First-principles data

formula & case & theory & remark & result \\
\hline
bare CoSi2(111), ending in a Si-Co-Si trilayer & Cl atom (in AlCl2; bonded to Al; one of 2 alike) of reacted AlMeCl2 (split into AlCl2 (on Co) and CH3 (on Si)), coverage 0.91 per nm² & r2SCAN+rVV10 & other products may be lower & length of the Cl–Al bond 2.11 angstrom; height relative to the topmost heavy atom of the surface before adsorption 3.1 angstrom \\
(101) face of alpha-cristobalite SiO₂ carrying 4.9 hydroxyls per square nanometre as single silanols & Cl atom (in AlCl; bonded to Al) of the adsorbed product of the step O-H* + O-AlCl2* → (O)2AlCl* + HCl (earlier: AlCl3 monomer binds at O-H and loses Cl as HCl), coverage 0.61 per nm² & r2SCAN+rVV10 & the product may have lower forms & length of the Cl–Al bond 2.11 angstrom; height relative to the topmost heavy atom of the surface before adsorption 2.3 angstrom \\
hydroxylated α-Al₂O₃(0001) slab carrying 15.3 bridging OH groups per square nanometer of surface & Cl atom (in CH3AlClO3; bonded to Al; accepting 2 H bonds from O) of the adsorbed product of the step O-AlMeCl* + O3 → O-AlCl(CH2-OOOH)* (earlier: AlMe2Cl monomer binds at O-H and loses Me as CH4), coverage 0.73 per nm² & r2SCAN+rVV10 & the product may have lower forms & length of the Cl–Al bond 2.46 angstrom; length of the shortest hydrogen bond accepted from O (H to acceptor) 2.06 angstrom; height relative to the topmost heavy atom of the surface before adsorption 2.6 angstrom \\
Si(100)-(2×1) with two Cl atoms per dimer, one at each end & Cl atom (in AlCl2; bonded to Al; one of 2 alike) of reacted AlMeCl2 (split into AlCl3 (with Cl from the slab, with no bond to the surface) and CH3 (on Si)), coverage 0.85 per nm² & r2SCAN+rVV10 & other products may be lower & length of the Cl–Al bond 2.08 angstrom; height relative to the topmost heavy atom of the surface before adsorption 3.2 angstrom \\